rhombohedral PbAlBHfSe6 in R3, no. 146 was studied in PBEsol (remark: doubtful: the cell and its end members may not have kept one structure), where its ΔH_mix relative to PbB2HfSe6 (R-3) and PbAl2HfSe6 (R-3) equals 46.63 meV per atom.